PET-OMat-S (machine-learned potential) gives InAg$_2$SrGe in No. 44 (remark: without LO-TO splitting) a top zone-centre optical mode of 183 cm-1. r2SCAN meta-GGA predicts that LaCuOS in P4/nmm (remark: without LO-TO splitting) has a top zone-centre optical mode of 469 cm-1. GGA-PBEsol predicts that BaSrYAsO6 in F-43m (remark: without LO-TO splitting) has a top zone-centre optical mode of 764 cm-1. GGA-PBEsol gives VNbWC3 in I4mm (+1.5% uniaxial strain along [100], other dimensions held) (remark: without LO-TO splitting) a top zone-centre optical mode of 746 cm-1.